DFT results

Calculations on the gas-phase dissociative ionization e⁻ + InH3(OMe2) → InH3 + Me2O⁺ + 2 e⁻ with r2SCAN-D4//ωB97X-D3(BJ) (remark: not checked against measurements) yield a thermochemical threshold at 0 K of 10.06 eV.

Calculations on the gas-phase EI fragmentation pathway HfH3Cl + e⁻ → HfH3 + Cl⁺ + 2e⁻ with CCSD(T)//ωB97X-D3(BJ) (remark: not checked against measurements) yield a thermochemical threshold at 0 K of 18.50 eV.

Calculations on the electron-capture-induced dissociation of vapor-phase Ta(NH2) into NH2 and Ta⁻ with B2GP-PLYP-D3(BJ)//ωB97X-D3(BJ) (remark: not checked against measurements; spin-contaminated; an atom's spin-orbit lowering may be too small) yield a thermochemical threshold at 0 K of 4.11 eV.

Calculations on the HfHCl2⁻ + H dissociation channel of electron attachment to an isolated HfH2Cl2 molecule with ωB97M-V//ωB97X-D3(BJ) (remark: not checked against measurements) yield a thermochemical threshold at 0 K of 2.28 eV.

With PBE0-D3(BJ)//ωB97X-D3(BJ), we obtain for the gas-phase dissociative electron attachment e⁻ + ZnEt2(PMe3) → ZnEt(PMe3)⁻ (as loosely held pieces) + C2H5 (remark: not checked against measurements) a thermochemical threshold at 0 K of 2.11 eV.

With CCSD(T)//ωB97X-D3(BJ), we obtain for the gas-phase dissociative ionization e⁻ + AlMe2(NH3) → AlMe(NH3) + CH3⁺ + 2 e⁻ (remark: not checked against measurements) a thermochemical threshold at 0 K of 12.08 eV.

With r2SCAN-D4//ωB97X-D3(BJ), we obtain for the gas-phase dissociative ionization e⁻ + HfOF → HfF⁺ + O + 2 e⁻ (remark: not checked against measurements) a thermochemical threshold at 0 K of 14.67 eV.

With PBE0-D3(BJ)//ωB97X-D3(BJ), we obtain for dissociative ionization of gaseous MoCl5(OH) to MoCl5⁺ + OH + 2e⁻ by electron impact (remark: not checked against measurements) a thermochemical threshold at 0 K of 11.03 eV.